monoclinic HfO2, Ti dopant on a Hf site complexed with a F interstitial, charge -1 / DFT (r2SCAN) / q_Bader(O) for one atom 1.3 Å from the defect center -1.21 e / q_Bader(O) for one atom 2.0 Å from the defect center -1.32 e / q_Bader(O) for one atom 2.1 Å from the defect center -1.32 e / q_Bader(O) for one atom 2.2 Å from the defect center -1.23 e / q_Bader(Hf) for one atom 2.2 Å from the defect center 2.67 e / q_Bader(Hf) for one atom 2.3 Å from the defect center 2.67 e
baddeleyite (ZrO2), Ge dopant on a Zr site complexed with a Ge dopant on a Zr site, charge 0 / DFT (r2SCAN) / q_Bader(O) for one atom 4.5 Å from the defect center -1.30 e / q_Bader(Zr) for one atom 5.4 Å from the defect center 2.68 e